DFT results

Task: estimate the r2SCAN meta-GGA result for CdWSe4 in Pnc2.
Answer: density 7.173 g/cm³, mean distance to the nearest neighbour 2.519 Å, lattice constant a 6.925 Å, lattice constant b 5.556 Å, lattice constant c 7.366 Å and mean distance from Cd to its 6 nearest neighbours 2.773 Å

Task: estimate the DFT (PBEsol) result for Ga$_2$GeTe$_4$ in No. 82.
Answer: density 5.315 g/cm³, mean distance to the nearest neighbour 2.670 Å, lattice constant a 6.312 Å, lattice constant c 11.33 Å and mean distance from Ga to its 4 nearest neighbours 2.639 Å

Task: estimate the r2SCAN meta-GGA result for Pb$_2$Pd$_6$Sc in No. 189.
Answer: density 11.47 g/cm³, mean distance to the nearest neighbour 2.698 Å, lattice constant a 7.629 Å, lattice constant c 3.154 Å and mean distance from Pb to its 11 nearest neighbours 2.923 Å

Task: estimate the DFT (PBEsol) result for FeMnNiPt$_6$ in No. 42.
Answer: density 17.71 g/cm³, mean distance to the nearest neighbour 2.587 Å, lattice constant a 3.852 Å, lattice constant b 11.24 Å, lattice constant c 11.60 Å and mean distance from Mn to its 12 nearest neighbours 2.671 Å

Q: What does r2SCAN meta-GGA give for BiIn$_2$O$_8$Sb in No. 71?
A: The density is 7.406 g/cm³, the mean distance to the nearest neighbour is 2.031 Å, the lattice constant a is 6.551 Å, the lattice constant b is 6.728 Å, the lattice constant c is 7.003 Å and the mean distance from Bi to its 6 nearest neighbours is 2.119 Å.

Q: What does r2SCAN meta-GGA give for Ba$_8$Bi$_4$Ca$_3$N$_4$Sr in No. 139?
A: The density is 5.847 g/cm³, the mean distance to the nearest neighbour is 2.861 Å, the lattice constant a is 11.11 Å, the lattice constant c is 10.12 Å, the mean distance from Sr to its 2 nearest neighbours is 2.648 Å and the mean distance from Ca to its 2 nearest neighbours is 2.490 Å.

Task: estimate the r2SCAN meta-GGA result for Ag$_3$Au$_4$CdIn in No. 8.
Answer: density 13.67 g/cm³, lattice constant b 4.234 Å, lattice constant c 8.745 Å, mean distance from In to its 12 nearest neighbours 2.957 Å and mean distance from Cd to its 12 nearest neighbours 2.942 Å

Q: What does DFT (PBEsol) give for CdHgMgS$_4$Zn in No. 8?
A: The density is 4.823 g/cm³, the mean distance to the nearest neighbour is 2.403 Å, the lattice constant a is 13.29 Å, the lattice constant b is 4.009 Å, the lattice constant c is 6.964 Å and the β of the conventional cell is 99.90 °.

Task: estimate the HSE06 hybrid DFT result for Zr8Pd5Pt3Sn2Ge2Si4 in Cm.
Answer: density 8.338 g/cm³, mean distance to the nearest neighbour 2.620 Å, lattice constant a 15.08 Å, lattice constant b 8.690 Å, lattice constant c 8.716 Å and β of the conventional cell 125.2 °

Q: What does r2SCAN+D3(BJ) give for GaIn$_2$Sb$_3$Te$_9$ in No. 8?
A: The density is 6.295 g/cm³, the mean distance to the nearest neighbour is 2.879 Å, the lattice constant a is 20.67 Å, the lattice constant b is 4.177 Å, the lattice constant c is 13.90 Å and the β of the conventional cell is 127.1 °.

Q: What does HSE06 hybrid DFT give for CdHg$_5$Mg$_4$Te$_{10}$ in No. 5?
A: The density is 5.957 g/cm³, the mean distance to the nearest neighbour is 2.815 Å, the lattice constant a is 6.542 Å, the lattice constant b is 32.43 Å, the lattice constant c is 6.541 Å and the β of the conventional cell is 90.00 °.

Task: estimate the r2SCAN meta-GGA result for CoPdHf3Si4 in Cm.
Answer: density 9.662 g/cm³, mean distance to the nearest neighbour 2.431 Å, lattice constant a 9.716 Å, lattice constant b 3.972 Å, lattice constant c 7.706 Å and β of the conventional cell 110.0 °

Q: What does HSE06 hybrid DFT give for CaSe$_3$Sr$_2$ in No. 63?
A: The density is 4.241 g/cm³, the mean distance to the nearest neighbour is 3.064 Å, the lattice constant a is 12.74 Å, the lattice constant b is 7.356 Å, the lattice constant c is 7.555 Å and the mean distance from Ca to its 6 nearest neighbours is 3.053 Å.

Task: estimate the r2SCAN meta-GGA result for MgYScPd3 in I4/mmm.
Answer: density 7.158 g/cm³, mean distance to the nearest neighbour 2.862 Å, lattice constant a 4.752 Å, lattice constant c 19.62 Å, mean distance from Sc to its 14 nearest neighbours 3.101 Å and mean distance from Y to its 14 nearest neighbours 3.105 Å

Q: What does r2SCAN meta-GGA give for As$_2$NbTa in No. 7?
A: The density is 10.07 g/cm³, the mean distance to the nearest neighbour is 2.615 Å, the lattice constant a is 4.880 Å, the lattice constant b is 4.880 Å, the lattice constant c is 6.353 Å and the β of the conventional cell is 112.6 °.

Q: What does r2SCAN meta-GGA give for Pb$_2$SSc$_6$ in No. 164?
A: The density is 5.851 g/cm³, the mean distance to the nearest neighbour is 2.639 Å, the lattice constant a is 6.558 Å, the lattice constant c is 5.457 Å and the mean distance from Pb to its 12 nearest neighbours is 3.270 Å.

Q: What does r2SCAN meta-GGA give for NTiZr$_5$ in No. 8?
A: The density is 6.193 g/cm³, the mean distance to the nearest neighbour is 2.207 Å, the lattice constant a is 5.511 Å, the lattice constant b is 9.864 Å, the lattice constant c is 5.111 Å and the β of the conventional cell is 90.88 °.

Task: estimate the r2SCAN+rVV10 result for MoSe$_7$TeTi$_2$Zr in No. 6.
Answer: density 5.726 g/cm³, mean distance to the nearest neighbour 2.565 Å, lattice constant a 6.239 Å, lattice constant b 3.569 Å, lattice constant c 12.55 Å and β of the conventional cell 90.12 °

Task: estimate the r2SCAN meta-GGA result for Ni$_4$Pt$_8$TaV$_3$ in No. 23.
Answer: density 15.99 g/cm³, mean distance to the nearest neighbour 2.644 Å, lattice constant a 5.311 Å, lattice constant b 7.842 Å, lattice constant c 10.62 Å and mean distance from Ta to its 12 nearest neighbours 2.709 Å

Q: What does r2SCAN meta-GGA give for KLaZrSnO6 in I-4?
A: The density is 5.912 g/cm³, the mean distance to the nearest neighbour is 2.176 Å, the lattice constant a is 5.723 Å, the lattice constant c is 8.301 Å, the mean distance from Sn to its 6 nearest neighbours is 2.067 Å and the mean distance from Zr to its 6 nearest neighbours is 2.091 Å.

Q: What does r2SCAN meta-GGA give for Ca$_4$HfO$_8$Pt in No. 10?
A: The density is 6.097 g/cm³, the mean distance to the nearest neighbour is 2.142 Å, the lattice constant a is 5.728 Å, the lattice constant b is 3.247 Å, the lattice constant c is 9.692 Å and the β of the conventional cell is 90.65 °.

Task: estimate the DFT (PBEsol) result for Sr2Ni2SnSi3 in Cm.
Answer: density 5.353 g/cm³, mean distance to the nearest neighbour 2.552 Å, lattice constant a 8.708 Å, lattice constant b 8.305 Å, lattice constant c 8.776 Å and β of the conventional cell 104.3 °

Task: estimate the HSE06 hybrid DFT result for AlCaFGeO$_4$ in No. 15.
Answer: density 4.029 g/cm³, mean distance to the nearest neighbour 1.850 Å, lattice constant a 6.602 Å, lattice constant b 8.688 Å, lattice constant c 7.101 Å and β of the conventional cell 115.7 °

Task: estimate the r2SCAN meta-GGA result for Co$_3$Fe$_2$Ni$_4$Pt$_3$ in No. 2.
Answer: density 12.54 g/cm³, mean distance to the nearest neighbour 2.493 Å, lattice constant a 5.184 Å, lattice constant b 5.714 Å, lattice constant c 5.805 Å and mean distance from Pt to its 12 nearest neighbours 2.605 Å